{"formula": "CsCaInCl₆", "sg": "P312", "xc": "r2SCAN+rVV10", "mean atomic volume [Å3/atom]": 34}
{"formula": "Ca₂YMg₅", "sg": "I4/mmm", "xc": "DFT (r2SCAN)", "mean atomic volume [Å3/atom]": 28}
{"formula": "Cs(Cl2)(NO3)2", "sg": "P-1", "xc": "DFT (r2SCAN)", "mean atomic volume [Å3/atom]": 19}
{"formula": "C₁₆H₁₂Cl₂N₄Zn", "sg": "P1̄", "xc": "r2SCAN+rVV10", "mean atomic volume [Å3/atom]": 11}
{"formula": "CoP₃O₉", "sg": "P1̄", "xc": "r2SCAN+U", "mean atomic volume [Å3/atom]": 13}
{"formula": "WMnIr₆", "sg": "P6̄m2", "xc": "DFT (r2SCAN)", "mean atomic volume [Å3/atom]": 14}
{"formula": "Pt₅Ag₃", "sg": "Amm2", "xc": "DFT (r2SCAN)", "mean atomic volume [Å3/atom]": 16}
{"formula": "C₁₆H₂₄N₆O₈", "sg": "P1̄", "xc": "r2SCAN+rVV10", "mean atomic volume [Å3/atom]": 8}